Simulation summary

Formula  Space group  System  Functional  Remark  Result
AgAuCl4  C2/c  -  rVV10  -  frequency of the lowest Γ-point optical mode (negative values denote imaginary frequencies) 28.31 cm⁻¹
Pt3S2Se4  P3m1  -  rVV10  -  G_VRH 32.23 GPa; Young's modulus (Voigt–Reuss–Hill average) 80.47 GPa; C11 167.8 GPa; C12 54.66 GPa; C13 33.46 GPa; C33 38.35 GPa
ScRhPt2  P4/mmm  -  LDA  -  formation energy from the elements -0.95 eV per atom
Sc6BiAs2Se3  C2/m  -  r2SCAN  without LO-TO splitting  maximum zone-center phonon frequency (no LO-TO splitting) 289 cm⁻¹
CuBC4N4  P-43m  -3% uniaxial strain along [001]  MACE-MPA-0 (machine-learned potential)  -  average volume per atom 15.4 Å³/atom
CdSn2As2  R-3m  sheared by +1.5% between the [11-20] and [1-100] axes  LDA  -  calculated bandgap 0.00 eV
Cd3ZnS4  P-43m  at 6 GPa  r2SCAN  -  a-axis length 5.610 Å; crystallographic density Dx 4.994 g/cm3; mean NN distance 2.361 Å; shortest bond length from Zn to its first coordination sphere 2.291 Å; longest Zn–neighbour distance in the first coordination sphere 2.291 Å; volumetric strain -7.457 %
BaMgAu2Al2  P-3m1  -  MACE-MPA-0 (machine-learned potential)  -  C44 22.98 GPa; Poisson's ratio from the Hill-averaged bulk and shear moduli 0.293; speed of sound (longitudinal, polycrystalline) 3.557 km s⁻¹; transverse sound velocity vt of the polycrystalline aggregate 1.923 km s⁻¹; Debye temperature from elastic wave velocities 223.7 K
Y4Te3SeS3  C2  -  HSE06  doubtful: it includes the strain energy of another functional's geometry  formation energy from the elements -1.91 eV per atom
3R-MoSe2  -  -1.2% isotropic strain within the (0001) plane  vdW-DF-cx  -  energy relative to the unstrained structure 4.058 meV per atom; direction-averaged in-plane stress σip (positive for tension) -2.748 GPa
LuH2Se2Cl  P21/m  -  PBEsol  -  average volume per atom 19.2 Å³/atom
AgCuIn2Te4  I-4  -  PBEsol  -  average volume per atom 31.2 Å³/atom
B5PAsSb3  R3m  +1.5% isotropic strain within the (10-10) plane  r2SCAN  -  energy relative to the unstrained structure 6.490 meV per atom; direction-averaged in-plane stress σip (positive for tension) 4.238 GPa
CaPdH6  R-3m  -  PET-MAD-S 1.6 (machine-learned potential)  -  frequency of the lowest Γ-point optical mode (negative values denote imaginary frequencies) 125.0 cm⁻¹
YScIn2N4  P4/mmm  +3.6% isotropic strain within the (001) plane  MS-PBEl  -  average volume per atom 13.8 Å³/atom
2H-SnS2  P-3m1  -  r²SCAN+rVV10  -  average volume per atom 23.0 Å³/atom
Cd3Se2Te  Imm2  -  PBEsol  -  average volume per atom 30.1 Å³/atom
TiPdPtAu  I-4m2  -  PBEsol  -  average volume per atom 15.2 Å³/atom
CoAuSn4  P4/mmm  -  PBEsol  without LO-TO splitting  maximum zone-center phonon frequency (no LO-TO splitting) 173 cm⁻¹
YGaF6  Fm-3m  biaxially strained by +2% in the (001) plane, cell otherwise fixed  r2SCAN  -  energy relative to the unstrained structure 10.46 meV per atom; direction-averaged in-plane stress σip (positive for tension) 4.753 GPa
YScAl2N4  P2/m  +1.2% biaxial strain in the (001) plane  PBEsol  -  average volume per atom 10.7 Å³/atom
Y2AgGe  Amm2  -  HSE03  -  average volume per atom 24.3 Å³/atom
Al2Cu  I41/amd  -  LDA  -  average DOS within approximately ±0.2 eV of the Fermi level 0.332 states/eV per atom
CaCdCu4O6  Pmm2  +1.5% isotropic strain within the (100) plane  r2SCAN  -  ε⊥ (normal to the (100) plane) -0.865 %